{"compound": "monoclinic TiGaCsGeO6", "space_group": "C2", "method": "r2SCAN", "crystal density [g cm⁻³]": 3.13, "energy above the lowest-energy combination of other phases [meV per atom]": 88, "atomisation energy per atom [eV per atom]": 5.24}